Simulation summary

compound & space group & functional & remark & highest Γ-point phonon frequency [cm-1] \\
\hline
Mg4HgSe5 & R-3m & PET-MAD-S 1.6 (machine-learned potential) & without LO-TO splitting & 329 \\
Ga$_{6}$NiEu & #123 & DFT (PBEsol) & without LO-TO splitting & 271 \\